Simulation summary

polar Pca2_1 Hf$_{0.5}$Zr$_{0.5}$O$_{2}$(001) slab between the (110) faces of two tungsten electrodes shorted together, 8 cation planes thick, ordered alloy, bcc W strained to fit the film, abrupt single-domain model, polarization counted from cubic fluorite, with 1/2 O added for each outermost cation at its top interface; PBEsol with a finer k-mesh on r²SCAN+rVV10 geometries (remark: not checked against measurements); areal energy difference ΔE/A (polarised up minus polarised down): -0.06 J/m²
a shorted capacitor of wurtzite Al0.67Sc0.33N (0001) between Ti-ended TiN(111) electrodes, 8 cation planes thick, ordered alloy with zigzag chains of the rarer cation, rock-salt TiN strained to fit the film, single domain, with 1/3 N added for each outermost cation at its top interface; PBEsol with a finer k-mesh on r²SCAN+rVV10 geometries (remark: not checked against measurements; the electrode is strained by up to 5.6%; an interface reacted); areal energy difference ΔE/A (polarised up minus polarised down): -0.59 J/m²
tetragonal PbTiO$_{3}$(001) thin film (space group P4mm) with platinum (001) top and bottom electrodes shorted together, 17 cation planes thick, ending in TiO2, fcc Pt strained to fit the film, abrupt single-domain model, with Sn in place of all the outermost cations at its top interface; r²SCAN+rVV10 (remark: not checked against measurements); areal energy difference ΔE/A (polarised up minus polarised down): -1.90 J/m²
zero-bias junction of FE Hf$_{0.5}$Zr$_{0.5}$O$_{2}$(001) (Pca2_1) with Ti-terminated TiN(111) on both sides, 8 cation planes thick, ordered alloy, rock-salt TiN strained to fit the film, abrupt single-domain model, polarization counted from cubic fluorite, with 1/2 F added for each outermost cation at its top interface; RPBE on r²SCAN+rVV10 geometries (remark: not checked against measurements); areal energy difference ΔE/A (polarised up minus polarised down): -0.16 J/m²